cubic TiRuIrAl [F-43m] / GGA-PBEsol / incompressibility: 246 GPa
orthorhombic RuFeIr4 [Pmmm] / GGA-PBEsol / incompressibility: 333 GPa
tetragonal BaCoRhGe2 [I-4m2] / GGA-PBEsol / incompressibility: 72 GPa
orthorhombic Al3PAsSb [C222_1] / MACE-MPA-0 (machine-learned potential) / incompressibility: 75 GPa
monoclinic Li2BaCaP2 [C2/m] / SevenNet-0 (machine-learned potential) / incompressibility: 48 GPa
monoclinic AlPS4 [C2/m] / rVV10 / incompressibility: 33 GPa
hexagonal TiRhAs [P-62m] / PET-OMAD-S (machine-learned potential) / incompressibility: 182 GPa
rhombohedral Sc3VO6 [R3] / PET-OMat-S (machine-learned potential) / incompressibility: 176 GPa
Mg2Hg2TeSe3 [Pm] / r2SCAN meta-GGA / incompressibility: 46 GPa
tetragonal Mg2Zn2S3Se [P4/mmm] / PET-OMat-S (machine-learned potential) / incompressibility: 74 GPa
cubic Mg3ZnN [Pm-3m] / HSE06 hybrid DFT / incompressibility: 75 GPa
tetragonal SrPdP [I4_1md] / PET-OMAD-S (machine-learned potential) / incompressibility: 82 GPa
hexagonal Ti2Co3Ge [P6_3/mmc] / GGA-PBEsol / incompressibility: 213 GPa
tetragonal CaLa4Y [P4/mmm] / PET-MAD-S 1.6 (machine-learned potential) / incompressibility: 23 GPa
tetragonal Ni5GaSe2 [I4/mmm] / rVV10 / incompressibility: 59 GPa
HfTi4MoSi4 [P4/m] / PET-OMat-S (machine-learned potential) / incompressibility: 153 GPa
Ca4MnCoTa2O12 [P-1] / SevenNet-0 (machine-learned potential) / incompressibility: 118 GPa
orthorhombic InAlS3 [Cmc2_1] / rVV10 / incompressibility: 40 GPa
Ru5GeSi4 [P4/mmm] / PET-OMAD-S (machine-learned potential) / incompressibility: 243 GPa
orthorhombic GaAl3Sb2As2 [Amm2] / LC-ωPBE / incompressibility: 78 GPa
tetragonal Ca3ScCu3Au [I4/mmm] / SevenNet-0 (machine-learned potential) / incompressibility: 52 GPa
monoclinic Ag2Al2SO3 [C2] / r2SCAN meta-GGA / incompressibility: 92 GPa
Zr3CN [Imm2] / PET-OMat-S (machine-learned potential) / incompressibility: 164 GPa
monoclinic CdIn2SnAs3P [Cm] / GGA-PBEsol / incompressibility: 58 GPa